Crystal & Space group & Theory & Remark & Result \\
\hline
Os2OBr8 & C2/m & HSE06 & - & highest Os on-site moment magnitude within atom-centered spheres 0.98 μ_B; highest Br on-site moment magnitude within atom-centered spheres 0.13 μ_B \\
Sr2FeAs2O6 & C2/m & HSE06 & - & highest Fe on-site moment magnitude within atom-centered spheres 3.44 μ_B \\
Ba$_{4}$La$_{2}$Cu$_{2}$O$_{9}$ & P-4n2, #118 & HSE06 & - & highest Cu on-site moment magnitude within atom-centered spheres 0.67 μ_B \\
NdCu6O8Cl & Fm-3m & HSE06 & 4f moments left out & highest Cu on-site moment magnitude within atom-centered spheres 0.71 μ_B \\
CsMgCrF$_{6}$ & P312, #149 & HSE06 & - & highest Cr on-site moment magnitude within atom-centered spheres 2.44 μ_B \\
Ba$_{3}$UHf$_{2}$O$_{9}$ & P-3m1, #164 & HSE06 & - & highest U on-site moment magnitude within atom-centered spheres 1.64 μ_B \\
HoCrO$_{4}$ (holmium chromate(V)) & I4$_{1}$22, #98 & HSE06 & 4f moments left out & highest Cr on-site moment magnitude within atom-centered spheres 0.79 μ_B \\
Ca$_{2}$Bi & P4/nmm, #129 & HSE06 & - & highest Ca on-site moment magnitude within atom-centered spheres 0.22 μ_B \\
K$_{2}$CeCuCl$_{8}$ & P-1, #2 & HSE06 & - & highest Cu on-site moment magnitude within atom-centered spheres 0.66 μ_B \\
KIn$_{2}$CrCl$_{6}$ & P2$_{1}$/c, #14 & HSE06 & - & highest Cr on-site moment magnitude within atom-centered spheres 2.76 μ_B \\
SrH2BrF8 & P-1 & HSE06 & - & highest Br on-site moment magnitude within atom-centered spheres 0.27 μ_B \\
Sr$_{2}$Ca$_{2}$Cu$_{3}$GaO$_{9}$ & Ima2, #46 & HSE06 & - & highest Cu on-site moment magnitude within atom-centered spheres 0.63 μ_B \\
Na$_{2}$Ag$_{2}$NiCl$_{6}$ & C2/m, #12 & HSE06 & - & highest Ni on-site moment magnitude within atom-centered spheres 1.70 μ_B \\
NaPb2MnF11 & C2/m & HSE06 & - & highest Mn on-site moment magnitude within atom-centered spheres 4.18 μ_B \\
LiMoP$_{2}$O$_{7}$ & P2$_{1}$, #4 & HSE06 & - & highest Mo on-site moment magnitude within atom-centered spheres 1.76 μ_B \\
Na$_{4}$Sc$_{3}$VO$_{8}$ & R-3m, #166 & HSE06 & - & highest V on-site moment magnitude within atom-centered spheres 1.58 μ_B \\
MgV$_{4}$O$_{8}$F$_{4}$ & P1, #1 & HSE06 & - & highest V on-site moment magnitude within atom-centered spheres 0.75 μ_B \\
C$_{4}$H$_{9}$FeN$_{2}$O$_{2}$S & C2/m, #12 & HSE06 & - & highest Fe on-site moment magnitude within atom-centered spheres 2.11 μ_B; highest O on-site moment magnitude within atom-centered spheres 0.23 μ_B; highest N on-site moment magnitude within atom-centered spheres 0.19 μ_B \\
LaMn4O(BO3)3 & Cm & HSE06 & - & highest Mn on-site moment magnitude within atom-centered spheres 4.25 μ_B \\
BaCoWO$_{6}$ & C2, #5 & HSE06 & - & highest Co on-site moment magnitude within atom-centered spheres 1.00 μ_B \\
Ce$_{4}$Pu$_{3}$O$_{12}$ & P-1, #2 & HSE06 & - & highest Pu on-site moment magnitude within atom-centered spheres 3.65 μ_B; highest Ce on-site moment magnitude within atom-centered spheres 0.90 μ_B \\
MgCr$_{3}$O(PO$_{4}$)$_{3}$ & P2$_{1}$/m, #11 & HSE06 & - & highest Cr on-site moment magnitude within atom-centered spheres 2.47 μ_B \\
Zn$_{3}$Mn$_{2}$O$_{7}$ & Cmc2$_{1}$, #36 & HSE06 & - & highest Mn on-site moment magnitude within atom-centered spheres 2.67 μ_B \\
HgCrBr$_{3}$ & R-3, #148 & HSE06 & - & highest Cr on-site moment magnitude within atom-centered spheres 2.94 μ_B \\
Pb$_{2}$NiNpO$_{8}$ & Cmmm, #65 & HSE06 & - & highest Ni on-site moment magnitude within atom-centered spheres 1.72 μ_B; highest Np on-site moment magnitude within atom-centered spheres 1.03 μ_B \\
MgTi$_{4}$Se$_{8}$ & C2/m, #12 & HSE06 & - & highest Ti on-site moment magnitude within atom-centered spheres 0.70 μ_B \\
AgNiPd$_{2}$O$_{6}$ & C2/m, #12 & HSE06 & - & highest Ni on-site moment magnitude within atom-centered spheres 0.93 μ_B \\
V$_{2}$O$_{2}$(OH)$_{3}$ & Cm, #8 & HSE06 & - & highest V on-site moment magnitude within atom-centered spheres 1.40 μ_B; highest O on-site moment magnitude within atom-centered spheres 0.19 μ_B \\
Ba$_{2}$InZrS$_{5}$ & Cmc2$_{1}$, #36 & HSE06 & - & highest Zr on-site moment magnitude within atom-centered spheres 0.39 μ_B \\
NiCo$_{3}$(PO$_{4}$)$_{4}$ & Pm, #6 & HSE06 & - & highest Co on-site moment magnitude within atom-centered spheres 3.07 μ_B; highest Ni on-site moment magnitude within atom-centered spheres 1.04 μ_B; highest O on-site moment magnitude within atom-centered spheres 0.15 μ_B \\
Mn$_{2}$P$_{4}$O$_{13}$ & P2$_{1}$/c, #14 & HSE06 & - & highest Mn on-site moment magnitude within atom-centered spheres 3.33 μ_B \\
CsMgCo$_{2}$Br$_{8}$ & P-1, #2 & HSE06 & - & highest Co on-site moment magnitude within atom-centered spheres 2.68 μ_B; highest Br on-site moment magnitude within atom-centered spheres 0.22 μ_B \\